We ran DFT-PBE on sulfur (C2/m) and found that its average Fermi velocity is 4.571 10⁵ m/s.
When SrFe2OS2 (Pmmn) is calculated with DFT (LDA), the net spin moment is 1.1 μ_B/atom.
We ran PBE+D3(BJ) on SnSiS4 (P3m1) and found that its electron band mass is 0.44 m_0.
We ran PET-OMAD-S (machine-learned potential) on L12 Cu3Pd (+2% isotropic strain within the (111) plane) (remark: without LO-TO splitting) and found that its highest-frequency Γ mode without LO–TO splitting is 242 cm-1.